First-principles data

rev-vdW-DF2 predicts that the reaction Ru(tmm)(CO)3* → Ru(CH2C(CH)CH2)(CO)3* + H* on Ru(0001) (tmm: trimethylenemethane) (remark: this method puts whole depositions too far uphill; a ligand is bound by another atom than usual) has a surface reaction energy ΔE, each adsorbate in its own cell of -0.92 eV.

r²SCAN+rVV10 predicts that the reaction [C6H5N]H* + HfCl4 → [C6H5N]HfCl3* + HCl at a full inhibitor layer of aniline (bound by aniline + OH* → C6H6N* + H2O; 3.6 per nm²) on native oxide of Co metal (wurtzite CoO(0001) model, 5.7 bridging OH groups per nm²) (1.40 nm² cell) (remark: not checked against measurements; other bonds change too) has a ΔE$_{rxn}$ (separated reactants → separated products) of 1.58 eV.

rev-vdW-DF2 gives Mo(110): C$_2$H$_2$* → 2 CH* (remark: not checked against measurements) a surface reaction energy ΔE, each adsorbate in its own cell of -0.02 eV.

optB88-vdW//rev-vdW-DF2 predicts that the reaction NH2* → NH* + H* on Co/Si-terminated CoSi2(110) (remark: not checked against measurements) has a surface reaction energy ΔE, each adsorbate in its own cell of 0.08 eV.